Computed values

## free-standing wz-AlN(0001) (bulk space group P6_3mc, thickness of 2 cation layers), 2×2 surface unit cell, area 33 Å², 3 F⁻ added to the positively charged face and an equal number of H⁺ to the negatively charged face
LDA on r2SCAN+rVV10 geometries results
remark: not checked against measurements; sensitive to the arrangement of H
vacuum level step across the film (positive-polarization side minus negative-polarization side): 3.12 eV

## amorphous In-Ga-Zn oxide (In:Ga:Zn = 2:1:2), In atom (bonded to 6 O; 3.81 Å from the defect) at interstitial H (charge -1; as a hydroxyl; nearest metals Zn at 2.6 Å, Zn at 2.7 Å, In at 2.7 Å, Ga at 3.0 Å and Zn at 3.2 Å)
r2SCAN meta-GGA results
remark: not checked against measurements; a learned potential made the glass; it may ionize in a larger cell; metals trap two of the electrons, and in HSE06 such forms are almost never as stable as charge +1; includes a lasting rearrangement of the glass; without the cell's charged background, about 0.2 eV higher per unit of positive charge; with the core hole its sign may differ
In 1s binding energy shift without final-state effects, relative to the In average in the defect-free film: -0.11 eV
change in the atom's initial-state In 1s binding energy on introducing the defect: -0.16 eV

## zinc blende gallium phosphide (space group F-43m, #216), Rh-for-Ga substitution (Rh_Ga), total magnetic moment 3 μB for q = -1 and 2 μB for q = -2
r2SCAN meta-GGA results
remark: such barriers missed their lab check, and real ones can be far lower
ΔEb for e⁻ capture (Marcus), initial charge state -1: 0.04 eV

## single interstitial Rh atom in a-Ta2O5, Fermi energy at midgap
r2SCAN meta-GGA results
remark: not checked against measurements; a learned potential made the glass
equilibrium charge state: 2 e